Calculated properties

## Hf₂LuCsO₆ [Amm2], at 1.5 GPa
DFT-r2SCAN results
atomic volume: 14 Å³/atom

## CuInSe2 [P-4m2], at 2 GPa
HSEsol results
calculated Eg (direct): 0.665 eV
measured: CuInSe2 (chalcopyrite, I-42d) at ambient pressure: band gap 1.05 eV (direct)

## InP (indium phosphide), sheet
DFT-PBEsol results
calculated E_gap: 0.0 eV

## NbLaSr₂O₆ [I4/m]
DFT-HSE06 results
calculated Eg (direct): 4.755 eV

## MnGe [P213]
DFT-PBEsol results
ΔEf: -0.2 eV/atom

## V₂Ti₃Na₄O₁₂ [P-3]
PBE+U results
ΔEf: -2.8 eV/atom

## tetragonal lead titanate [P4mm], under uniaxial strain of +3.6% in the [001] direction
DFT-r2SCAN results
remark: doubtful: it relaxed to a cell whose proportions differ from the given one's by over 8%
strain energy Es: 0.415 meV atom⁻¹
σ (uniaxial, tension positive): 0.539 GPa

## 1T-tantalum diselenide, ε_biax = +1% in the (0001) plane
optB88-vdW results
remark: without LO-TO splitting
maximum zone-center phonon frequency (no LO-TO splitting): 244 cm-1